Calculated properties

- a-InGaZnO4 at a low density of 5.24 g/cm³, O atom (neighbours Ga at 1.87 Å (which has 4 O), Zn at 1.96 Å (4 O), In at 2.04 Å (5 O)), pristine, quenched model 3, 1 eV broadening, energies calibrated against the measured ZnO peak: LAK with a full core hole on r2SCAN geometries (remark: not checked against measurements; a learned potential made the glass) oxygen K-edge photoabsorption cross section at peak 1 of 5 1.02 Mb, peak absorption cross section at the oxygen K edge (2nd peak out of 5) 1.05 Mb, peak absorption cross section σ_peak at the oxygen K edge (3rd peak out of 5) 0.58 Mb, O K-edge XAS peak cross-section (peak 4 of 5) 0.37 Mb, O K-edge XAS peak cross-section (peak 5 of 5) 0.37 Mb
- SiO2(101) (α-cristobalite, 4.9 single silanols/nm²), band of the Mo-Cl stretch of Cl bonded to Mo (one mode per cell) at the reacting site after the step O-MoCl4* + H2O + H2O → O-MoCl3(OH)* + HCl + H2O (earlier: MoCl5 binds at O-H and loses Cl as HCl), cell area 1.6 nm²: PBEsol (remark: such values missed their lab check in r2SCAN+rVV10; the product may have lower forms; less sure, as it couples to atoms that were held) harmonic frequency 414 cm⁻¹